Computed values

N-doped Σ17(530)[001] symmetric tilt grain boundary in bcc Mo, 1.15 solute atoms per nm² by r2SCAN (remark: this method missed its lab check) => segregation energy at the most stable site, relative to the most stable site in bulk Mo (negative = bound) -1.95 eV